DFT results

With our DFT code (r2SCAN), we obtain for hexagonal 4H-SiC with Al at a doping level of 10^20.2 cm⁻³ (growth conditions: 2000 °C, anion share 0.7) a decimal logarithm of the hole number density per cubic centimetre of 19.77, a log₁₀(compensating charge density/cm⁻³) of 16.07 and a dopant supersaturation of -0.237 eV.
With VASP (PBEsol), we obtain for ZnTe grown at 700 °C (anion share 1) with Na at a doping level of 10^18.5 cm⁻³ a decimal logarithm of the hole number density per cubic centimetre of 18.90 and an acceptor ionisation energy of 0.0447 eV.
With HSE (25% exact exchange, 33% in cubic BN) defect energies in mass action, we obtain for B-doped diamond (C) with a dopant concentration of 10^20.35 cm⁻³, annealed at 700 °C after growth at 1700 °C and a hydrogen pressure of 10^−1 bar (remark: hydrogen from H2 or its compound with the anion, whichever gives it the lower chemical potential) a decimal logarithm of the hole number density per cubic centimetre of 19.70, a log₁₀(solubility/cm⁻³) of 19.82 and a dopant supersaturation of 0.476 eV.
Calculations on 450 °C-annealed GaSb with a GaAs content of 20% and zinc doping of 10^19.18 cm⁻³ (growth conditions: 550 °C, anion share 0.5, 10^−1 bar hydrogen) with our DFT code (r2SCAN) yield a decimal logarithm of the hole number density per cubic centimetre of 19.18 and a dopant supersaturation of -0.653 eV.
Calculations on WS2 grown at 900 °C (anion share 0) with Ta at a doping level of 10^20 cm⁻³ with our DFT code (r2SCAN) yield a decimal logarithm of the hole number density per cubic centimetre of 20.00, an acceptor ionisation energy of 0.110 eV and a dopant supersaturation of -0.404 eV.
With VASP (PBEsol), we obtain for Ge:Ga (N_Ga = 10^20.03 cm⁻³, T_growth = 850 °C) a decimal logarithm of the hole number density per cubic centimetre of 20.03, a log₁₀(solubility/cm⁻³) of 20.93 and a dopant supersaturation of -0.679 eV.
With VASP (PBEsol), we obtain for GaAs with 25% AlAs, doped with 10^18.8 cm⁻³ Be, grown at 400 °C with anion share 1 and 10^−1 bar of hydrogen, annealed at 400 °C a decimal logarithm of the hole number density per cubic centimetre of 18.80 and a dopant supersaturation of -0.228 eV.
With VASP (PBEsol with hybrid band edges), we obtain for a solid solution of 25 mol% CuBr in CuI, Li-doped at a level of 10^18.3 cm⁻³, after growth at 225 °C with anion share 0.7 a decimal logarithm of the hole number density per cubic centimetre of 18.30 and a log₁₀(compensating charge density/cm⁻³) of 17.39.
Calculations on CuI with 20% CuBr, doped with 10^16.5 cm⁻³ Na, grown at 350 °C with anion share 0.81 with VASP (PBEsol with hybrid band edges) yield a decimal logarithm of the hole number density per cubic centimetre of 18.93 and a log₁₀(compensating charge density/cm⁻³) of 18.41.
With HSE (33% exact exchange) defect energies in mass action, we obtain for SnS grown at 450 °C (anion share 1) with Li at a doping level of 10^19.6 cm⁻³ a decimal logarithm of the hole number density per cubic centimetre of 19.60, a log₁₀(compensating charge density/cm⁻³) of 15.01 and a dopant supersaturation of -0.0759 eV.
Calculations on GaAs grown at 500 °C (anion share 0.5) with Be at a doping level of 10^18.4 cm⁻³ with VASP (PBEsol with hybrid band edges) yield a decimal logarithm of the hole number density per cubic centimetre of 18.40, an acceptor ionisation energy of 0.0202 eV, a log₁₀(compensating charge density/cm⁻³) of 12.86 and a dopant supersaturation of -0.269 eV.
With VASP (PBEsol with hybrid band edges), we obtain for hexagonal 4H-SiC with Ga at a doping level of 10^17.4 cm⁻³ (growth conditions: 1400 °C, anion share 1) a decimal logarithm of the hole number density per cubic centimetre of 14.67, a log₁₀(compensating charge density/cm⁻³) of 12.19 and a dopant supersaturation of -0.253 eV.
Calculations on GaAs grown at 1000 °C (anion share 0.75) with Cd at a doping level of 10^16 cm⁻³ with our DFT code (r2SCAN) yield a decimal logarithm of the hole number density per cubic centimetre of 15.98, a log₁₀(compensating charge density/cm⁻³) of 15.2, a log₁₀(solubility/cm⁻³) of 20.19 and a dopant supersaturation of -1.54 eV.
Calculations on a crystal of BAs with beryllium doping of 10^19.43 per cm³, thermally annealed at 575 °C following 900 °C growth at anion share 0 under hydrogen at 10^−3 bar with VASP (PBEsol with hybrid band edges) yield a decimal logarithm of the hole number density per cubic centimetre of 19.43, an acceptor ionisation energy of 0.0474 eV, a log₁₀(compensating charge density/cm⁻³) of 12.3 and a dopant supersaturation of 0.0999 eV.
With our DFT code (r2SCAN), we obtain for GaSe grown at 900 °C (anion share 1) with Cd at a doping level of 10^18 cm⁻³ a decimal logarithm of the hole number density per cubic centimetre of 17.47, a log₁₀(compensating charge density/cm⁻³) of 14.33, a log₁₀(solubility/cm⁻³) of 18.03 and a dopant supersaturation of -0.0110 eV.
Calculations on SnSe, doped with 10^19.35 cm⁻³ Na, grown at 460 °C with anion share 1 with HSE (33% exact exchange) defect energies in mass action yield a decimal logarithm of the hole number density per cubic centimetre of 19.37, a log₁₀(compensating charge density/cm⁻³) of 15.01 and a dopant supersaturation of -0.0381 eV.
With our DFT code (r2SCAN), we obtain for WSe2, doped with 10^18.7 cm⁻³ Nb, grown at 650 °C with anion share 1 a decimal logarithm of the hole number density per cubic centimetre of 18.34, a log₁₀(solubility/cm⁻³) of 19.68 and a dopant supersaturation of -0.376 eV.
With VASP (PBEsol with hybrid band edges), we obtain for 10^18 cm⁻³ B-doped Si after growth at 1200 °C in 10^−2 bar of hydrogen followed by an anneal at 375 °C a decimal logarithm of the hole number density per cubic centimetre of 17.95, an acceptor ionisation energy of 0.0274 eV, a log₁₀(solubility/cm⁻³) of 19.95 and a dopant supersaturation of -0.766 eV.
Calculations on a solid solution of 47 mol% GaAs in InAs, Zn-doped at a level of 10^17.9 cm⁻³, after growth at 700 °C with anion share 0.58 with VASP (PBEsol with hybrid band edges) yield a decimal logarithm of the hole number density per cubic centimetre of 17.84, an acceptor ionisation energy of 0.0190 eV, a log₁₀(compensating charge density/cm⁻³) of 14.81, a log₁₀(solubility/cm⁻³) of 20.11 and a dopant supersaturation of -0.721 eV.
With VASP (PBEsol with hybrid band edges), we obtain for BP with 40% BAs, doped with 10^19.43 cm⁻³ Be, grown at 900 °C with anion share 0 and 10^−3 bar of hydrogen, annealed at 575 °C a decimal logarithm of the hole number density per cubic centimetre of 19.43, an acceptor ionisation energy of 0.0665 eV, a log₁₀(compensating charge density/cm⁻³) of 16.06 and a dopant supersaturation of 0.345 eV.
With VASP (PBEsol with hybrid band edges), we obtain for a crystal of GaP with zinc doping of 10^17.2 per cm³, thermally annealed at 500 °C following 500 °C growth at anion share 0.2 under hydrogen at 10^−2 bar a decimal logarithm of the hole number density per cubic centimetre of 17.16, an acceptor ionisation energy of 0.0451 eV, a log₁₀(solubility/cm⁻³) of 17.38 and a dopant supersaturation of -0.0519 eV.
Calculations on GaSb, doped with 10^20.37 cm⁻³ Be, grown at 700 °C with anion share 1 and 10^−1 bar of hydrogen, annealed at 400 °C with VASP (PBEsol) yield a decimal logarithm of the hole number density per cubic centimetre of 20.37, an acceptor ionisation energy of 0.0100 eV and a dopant supersaturation of -0.138 eV.
Calculations on GaAs, doped with 10^18.5 cm⁻³ Zn, grown at 480 °C with anion share 0.8 with VASP (PBEsol) yield a decimal logarithm of the hole number density per cubic centimetre of 18.50, a log₁₀(compensating charge density/cm⁻³) of 12.54, a log₁₀(solubility/cm⁻³) of 20.46 and a dopant supersaturation of -0.663 eV.
Calculations on Si, doped with 10^20.4 cm⁻³ B, grown at 1000 °C with VASP (PBEsol) yield a decimal logarithm of the hole number density per cubic centimetre of 20.40, an acceptor ionisation energy of 0.0263 eV, a log₁₀(compensating charge density/cm⁻³) of 12.62 and a dopant supersaturation of 0.192 eV.
Calculations on Si, doped with 10^20 cm⁻³ Ga, grown at 850 °C with VASP (PBEsol) yield a decimal logarithm of the hole number density per cubic centimetre of 20.00, an acceptor ionisation energy of 0.0362 eV, a log₁₀(compensating charge density/cm⁻³) of 13.48 and a dopant supersaturation of 0.0733 eV.
Calculations on CuBr grown at 100 °C (anion share 0.8) with Li at a doping level of 10^17.9 cm⁻³ with VASP (PBEsol with hybrid band edges) yield a decimal logarithm of the hole number density per cubic centimetre of 14.96, an acceptor ionisation energy of 0.238 eV and a log₁₀(compensating charge density/cm⁻³) of 18.43.
With HSE (25% exact exchange in Si, 33% in Ge) defect energies with mass action, we obtain for Ga-doped GeSi (10% Si, [Ga] = 10^20.47 cm⁻³) grown at 400 °C a decimal logarithm of the hole number density per cubic centimetre of 20.47 and a log₁₀(solubility/cm⁻³) of 20.08.
With VASP (PBEsol with hybrid band edges), we obtain for BAs grown at 900 °C (anion share 1) with Be at a doping level of 10^18.55 cm⁻³ a decimal logarithm of the hole number density per cubic centimetre of 18.45 and a dopant supersaturation of -0.320 eV.
Calculations on a solid solution of 30 mol% GaP in GaAs, Be-doped at a level of 10^16.6 cm⁻³, after growth at 720 °C with anion share 0.9 with VASP (PBEsol) yield a decimal logarithm of the hole number density per cubic centimetre of 16.58, a log₁₀(compensating charge density/cm⁻³) of 15.09, a log₁₀(solubility/cm⁻³) of 20.27 and a dopant supersaturation of -1.03 eV.
With VASP (PBEsol), we obtain for Ga-doped SiGe (47% Ge, [Ga] = 10^20.18 cm⁻³) grown at 900 °C a decimal logarithm of the hole number density per cubic centimetre of 20.18, an acceptor ionisation energy of 0.0229 eV, a log₁₀(solubility/cm⁻³) of 20.65 and a dopant supersaturation of -0.241 eV.
With VASP (PBEsol), we obtain for MoS2 doped with niobium (10^20.68 cm⁻³) and rhenium (10^20.6 cm⁻³) at a growth temperature of 900 °C and an anion share of 0.75 a decimal logarithm of the hole number density per cubic centimetre of 19.91, a log₁₀(solubility/cm⁻³) of 21.02 and a dopant supersaturation of -0.470 eV.
With VASP (PBEsol), we obtain for CdTe grown at 900 °C (anion share 0.25) with Na at a doping level of 10^18 cm⁻³ a decimal logarithm of the hole number density per cubic centimetre of 13.61, an acceptor ionisation energy of 0.0498 eV, a log₁₀(compensating charge density/cm⁻³) of 17.93 and a dopant supersaturation of -0.531 eV.